At the r2SCAN+rVV10 level, NbZr$_2$CuS$_6$ (P312, #149) shows a formation energy of -1.39 eV per atom.
At the r2SCAN level, ThMnCo4 (P63mc) shows a formation energy of -0.05 eV per atom.
According to r2SCAN, V$_2$Sr$_2$O$_7$ (C2/m, #12) has a formation energy of -3.01 eV per atom.
At the r2SCAN level, CdHf (Pm$\bar{3}$m, #221) shows a formation energy of 0.04 eV per atom.
According to PBE, U7Sn2B10 (P-3m1) has a formation energy of -0.47 eV per atom.
At the r2SCAN level, Au$_2$CaO$_4$ (I4$_1$/a, #88) shows a formation energy of -1.24 eV per atom.
According to r2SCAN, Tl$_3$La$_2$CaLi$_3$ (Amm2, #38) has a formation energy of -0.39 eV per atom.
At the r2SCAN+U level, NaCoMoO$_5$H (Cc, #9) shows a formation energy of -1.74 eV per atom.